PdZrMoSe6 [Cm, no. 8], neutral B interstitial, periodic cell with 27 atoms; r2SCAN+rVV10; density of states N(E) averaged over approximately E_F ± 0.4 eV: 0.285 states/eV per atom
Ca3YPt4 [I4/mmm, no. 139], neutral missing Ca atom (8-fold site), periodic cell with 32 atoms; DFT (r2SCAN); density of states N(E) averaged over approximately E_F ± 0.4 eV: 0.264 states/eV per atom